We ran DFT-r2SCAN on the (100) surface of Ru2Co2NiSi10 [C2/m] (9.1 Å film) and found that its D(E) averaged from about 0.2 eV below to about 0.2 eV above E_F is 0.385 states/eV per atom. When the (010) surface of HfZr2MoC4 [C2/m] (4.8 Å film) is calculated with DFT-HSE06, the computed E_gap is 0.00 eV. We ran MS-PBEl on N-site C (C_N) (next to 2 Mg, 3 Nb and 1 Sc) in MgScNb2N4 [P2/m, monoclinic] (1 of 16 replaced) (remark: doubtful: the cells may differ in a second way, such as a distortion that only some of them made, so their differences needn't come from the stated change) and found that its D(E) averaged from about 0.4 eV below to about 0.4 eV above E_F is 0.189 states/eV per atom. When Ti-site Zn (Zn_Ti) (3-fold site) in Ti8C5 [R-3m, rhombohedral] (1 of 16 replaced) is calculated with HSE12, the D(E) averaged from about 0.4 eV below to about 0.4 eV above E_F is 0.309 states/eV per atom. When Sc2CrH6 (111) [Fm-3m, cubic] (3.7 Å slab) is calculated with DFT-PBEsol, the computed smallest direct gap is 0.881 eV. We ran DFT-HSE06 on a (110)-oriented film of FeSi (≈14-Å-thick layer) and found that its computed E_gap is 0.00 eV. When a (100)-oriented film of MgMnGe (≈8-Å-thick layer) is calculated with DFT-PBEsol, the lattice parameter a is 3.829 Å, the length of lattice vector b is 6.452 Å, the ⟨d_NN⟩ is 2.527 Å and the distance between the outermost atomic planes is 6.019 Å. When Sn5S2Se8 [C2/m] is calculated with HSE06+D3, the computed smallest direct gap is 1.616 eV. When HfZn2Ga2 [Cmcm, orthorhombic] is calculated with DFT-PBEsol, the volume per atom is 15.8 Å³/atom. We ran DFT-PBEsol on TiCo3 [I4/mmm] and found that its D(E) averaged from about 0.2 eV below to about 0.2 eV above E_F is 1.283 states/eV per atom, its average Fermi velocity is 2.210 10⁵ m/s, its degree of spin polarisation around E_F is -59.16 % and its largest local magnetic moment (spin contribution) is 1.187 Bohr magnetons. When the (110) surface of Ti3Ta2Ru4Co [P4mm] (4.3 Å film) is calculated with DFT (LDA), the computed E_gap is 0.00 eV. When BaSr3Zn8Al2Sn6 [Fmm2, orthorhombic] is calculated with PET-MAD-S 1.6 (machine-learned potential), the B_0 is 51 GPa. When a (100) film of Sr2In2O5 (about 14 Å thick (on the ordered crystal's own axes), with Pb for the outermost Sr) is calculated with rev-vdW-DF2, the VBM depth below vacuum is 5.07 eV. We ran DFT-r2SCAN on Sn-site Bi (Bi_Sn) in SnGe9 [I-4m2, tetragonal] (1 of 5 replaced) and found that its lattice parameter a is 4.089 Å, its unit cell dimension c is 29.03 Å, its average bond length at the dopant site (4 nearest neighbors) is 2.716 Å and its change in cell volume per atom is 1.116 %. We ran PET-OMAD-S (machine-learned potential) on LaPt2Ge (100) [Pnma, orthorhombic] (11.4 Å slab) and found that its surface energy per unit area is 1.22 J/m². When MgCo4Sn6 (001) [I-42m, tetragonal] (4.7 Å slab) is calculated with DFT (LDA), the E_vac − E_F is 4.65 eV.